Computed values

Formula, Symmetry, Case, Functional, Result
BaCaNb4O8, P21/m, "gap: HSE06, wavelength: 589, thickness: 500", r2SCAN with independent particles and HSE06's gap, spread of the onset of absorption between polarisations 0.23 eV; absorption coefficient at 589 nm 7.60 per μm; limiting solar efficiency of a film 500 nm thick 26.2 %; electronic permittivity by independent particles 7.65
CaNiIn₄, #63, -, r²SCAN, share of sunlight that a flat surface absorbs 32 %; plasmonic quality −ε1/ε2 at 633 nm 0.48; reflectance at 633 nm 66 %; transmittance of daylight through a film 10 nm thick 20 %; contrast of the reflectance between polarisations at 633 nm 4 points; mean ε2 of the transitions between bands from 800 to 2500 nm 42.4